DFT (LDA) run on RhPt (R-3m) (remark: doubtful) finished: energy relative to the P4/mmm structure = 10.97 meV/atom
N12-SX run on SrGa4O7 (C2/c), uniaxially strained by +1.6% along [001], zero transverse strain finished: theoretical smallest direct gap = 4.577 eV
DFT (r2SCAN) run on Hf2Mo2C3N (Pmmm) finished: formation energy = -0.70 eV per atom
TASK run on Cu2ZnSiS2Se2 (Fmm2), at 2 GPa finished: theoretical smallest direct gap = 1.973 eV
HSEsol run on TiRh2Li (P4/mmm) (remark: without LO-TO splitting) finished: highest zone-center phonon = 502 cm⁻¹
DFT (LDA) run on Te2Se (P63mc), uniaxial strain ∥ [1-100]: +1% (remark: without LO-TO splitting) finished: highest zone-center phonon = 194 cm⁻¹
HSE06+BSE run on GeC2N4 (Pn-3m) finished: binding energy of the lowest direct exciton = 2.167 eV, energy of the lowest bright exciton = 3.997 eV, refractive index at 589 nm with excitons = 1.682
DFT (PBEsol) run on CmPd2 (Fd-3m) (remark: not the ground state) finished: bulk modulus = 137 GPa